PBEsol run on trigonal Zn2MgO3 (space group P3m1, no. 156), -1% uniaxial strain along [1-100] finished: mean transverse strain = 0.364 %
PBEsol run on 2H-Si0.5Ge0.5 finished: elastic constant C33 = 189.7 GPa, elastic constant C44 = 44.26 GPa, Poisson's ratio (Hill average) = 0.221, Vickers hardness (empirical estimate) = 8.461 GPa, longitudinal speed of sound in a polycrystal = 6.333 km/s, transverse speed of sound in a polycrystal = 3.788 km/s
PBEsol run on monoclinic CoFeB (space group Cm, no. 8), +1.6% uniaxial strain along [010] finished: net moment = 0.94 μB per atom
PBE run on orthorhombic GaIn2As3 (space group Imm2, no. 44) finished: energy of formation = -0.27 eV per atom